Simulation summary

Crystal & Space group & System & Functional & Result \\
\hline
Sc1.75Gd0.25O3 & Ia-3 & random alloy & r²SCAN & volume per atom 12.3 Å3/atom \\
K$_3$P$_6$N$_{11}$ & P4$_1$32 & $\mathrm{O_{N}}$ defect, position 12d, fractional coordinates 0.12, 0.2, 0.45, host decomposition products as chemical reservoirs & r2SCAN with HSE06 band edges & formation energy ΔE$_f$ with the Fermi level at the center of the bandgap 1.47 eV \\
SiS2-type BeI$_2$ & - & $\mathrm{Se_{I}}$ defect & r2SCAN+rVV10 with HSE06 band edges & (+/0) charge transition level above the VBM 0.48 eV; (+/0) charge transition level below the CBM 4.29 eV; (0/-) charge transition level above the VBM 1.73 eV; (0/-) charge transition level below the CBM 3.05 eV \\
luzonite-type Ga$_3$InN$_4$ & - & $\mathrm{C_{N}}$ defect & r2SCAN with HSE06 band edges & number of unpaired spins in charge state 0 1; number of unpaired spins in charge state -1 0.00 \\